Computed values

Compound & Symmetry & System & Functional & Remark & Result \\
\hline
K4Rh3IrS8 & No. 166 & - & r²SCAN & - & Vzz at the Ir nucleus 8.75 ×10²¹ V/m²; Ir quadrupolar asymmetry parameter ηQ 0.00; Ir quadrupolar coupling constant CQ (absolute value) 173 MHz; highest-frequency Ir NQR line 86.3 MHz \\
Sr4Nb2O9 & P63/m & W on Nb's site & r2SCAN with HSE06 band edges & - & PL FWHM (300 K, hole capture, initial charge 0) 0.71 eV \\
IrF5 & No. 15 & 193Ir Mössbauer parameters & r2SCAN+rVV10 & - & QS(Ir) -6.89 mm/s; Vzz at the Ir nucleus -43.6 ×10²¹ V/m²; Ir quadrupolar asymmetry parameter ηQ 0.38 \\
Si0.90625Sn0.09375/Si0.25Ge0.75 on Si0.25Ge0.75(001) & - & - & HSE06+SOC & the electron barrier from the first layer into the second missed its lab check & valence band offset ΔEv (positive if lower in Si0.25Ge0.75) -0.335 eV; calculated band gap of Si0.90625Sn0.09375 0.804 eV \\
Na3NpO4(OH)2 & Fdd2 & electrons & r2SCAN+SOC & The undoped crystal's own electrons and holes change the coefficient by 10 μV/K or more up to 10¹⁸ per cm³ at 600 K and up to 10²⁰ at 900 K, and the second set's often at heavier doping and lower temperature too. Those values, of which some even have their sign reversed, hang on the gap, and on giving electrons and holes the same relaxation time. r2SCAN usually makes a gap too narrow. HSE06 gives these bands a gap of 3.14 eV; The electrons are so heavy that they may hop rather than move in bands, which the calculation assumes & Seebeck coefficient S at T = 600 K and doping concentration 1e+18 cm⁻³ -802 uV/K \\
Ni3Au2Ga2 & R-3m & - & r²SCAN & - & Vzz at the Au nucleus -9.58 ×10²¹ V/m²; Au quadrupolar asymmetry parameter ηQ 0.00; Au quadrupolar coupling constant CQ (absolute value) 127 MHz; highest-frequency Au NQR line 63.4 MHz \\
orthorhombic SiAs2 & Pbam & - & r2SCAN+rVV10 and r2SCAN & - & conduction-band polaron mass 0.30 m0 \\
cubic HfV2O7 & No. 205 & substitutional Si on the vanadium site (Si_V), at the defect's most favorable μ limit & r2SCAN with HSE06 band edges & further charges may be stable & defect formation energy of the 0 charge state for EF at the valence band edge 2.13 eV; defect formation energy of the -1 charge state for EF at the valence band edge 3.56 eV \\
Zr3Au2Al & No. 227 & - & r²SCAN & - & CIELAB a* (+ red, − green) 2 \\
CaIrZnGe2 & No. 119 & - & r²SCAN & - & Vzz at the Ir nucleus -7.49 ×10²¹ V/m²; Ir quadrupolar asymmetry parameter ηQ 0.00 \\
GaAlN2 & No. 156 & native Al interstitial (Al_i), at the defect's most favorable μ limit & r2SCAN with HSE06 band edges & further charges may be stable & defect formation energy of the +2 charge state for EF at the valence band edge 3.06 eV; defect formation energy of the +1 charge state for EF at the valence band edge 5.28 eV \\
ScNbCo2 & No. 123 & - & r2SCAN+SOC & - & m_orb(Sc) for M ∥ a -0.008 μB; m_orb(Nb) for M ∥ a 0.010 μB \\
NiGa2S4 & No. 5 & - & r2SCAN shifted to the HSE06 gap & - & refractive index for 589 nm light polarised at an angle of 28° to the b-axis 2.56; refractive index (589 nm, 40° from c) 2.58; principal refractive index at 589 nm (55° from a) 2.73 \\
orthorhombic Y2Mo3O12 & No. 60 & - & r²SCAN & - & root-mean-square displacement of Y along one axis at 298 K 0.107 Å; root-mean-square displacement of Mo along one axis at 298 K 0.116 Å; root-mean-square displacement of O along one axis at 298 K 0.182 Å \\
TaIr deposited on 6H-SiC (0001) & - & - & r²SCAN & - & interface energy 0.13 J/m² \\
V4NiRh4 & No. 139 & - & r2SCAN+SOC & - & V orbital moment for magnetization along [0 1 −0.23] -0.006 μB; Ni orbital moment for magnetization along [0 1 −0.23] 0.002 μB \\